First-principles data

## h-boron nitride, H-vacancy pair (H$_\text{i}$–V$_\text{N}$), at the measured lattice, charge +1, spin 1/2, about Cs symmetry, nucleus: B with 3 N at 1.42 to 1.45 Å, 2.5 Å from the atom with the most spin
PBEsol on HSE06 geometries results
remark: this charge is never the stable one
¹¹B Fermi contact term A$_{iso}$: 24.0 MHz
b(¹¹B) (A∥ = a + 2b): 1.48 MHz
C$_Q$(¹¹B): 3.46 MHz
net unpaired spin inside the atomic Voronoi polyhedron: 0.007 electrons